With r2SCAN+D4, we obtain for ZrS₅ (space group Cmcm) a net magnetic moment μ of 0.00 Bohr magnetons per atom.

Calculations on HfZnGe2 (space group P4/nmm) with r2SCAN yield a net magnetic moment μ of 0.00 Bohr magnetons per atom.

Calculations on InAlP₂ (space group P4̄m2) with r2SCAN yield a net magnetic moment μ of 0.00 Bohr magnetons per atom.

Calculations on BiInTa₂O₈ (space group P1̄) with r2SCAN yield a net magnetic moment μ of 0.00 Bohr magnetons per atom.

With r2SCAN, we obtain for pyrochroite manganese(II) hydroxide (space group P3̄m1) a net magnetic moment μ of 0.00 Bohr magnetons per atom.

Calculations on orthorhombic aluminum molybdate with r2SCAN yield a net magnetic moment μ of 0.00 Bohr magnetons per atom.

Calculations on Sr₃₂ScV₇N₃₂ (space group P1) with r2SCAN yield a net magnetic moment μ of 0.03 Bohr magnetons per atom.

With r2SCAN, we obtain for Tm₄HfN₅ (space group I4/m) (remark: 4f moments left out) a net magnetic moment μ of 0.00 Bohr magnetons per atom.

Calculations on Zn₄SeS₃ (space group I4̄2m) with HSE06 yield a net magnetic moment μ of 0.00 Bohr magnetons per atom.

With r2SCAN, we obtain for Na₂ZnSe₂ (space group Ibam) a net magnetic moment μ of 0.00 Bohr magnetons per atom.

Calculations on HgInGaO₄ (space group Imma) with r2SCAN yield a net magnetic moment μ of 0.00 Bohr magnetons per atom.

With r2SCAN+rVV10, we obtain for Sc₄SbTe₃ (space group P6₃/mmc) a net magnetic moment μ of 0.00 Bohr magnetons per atom.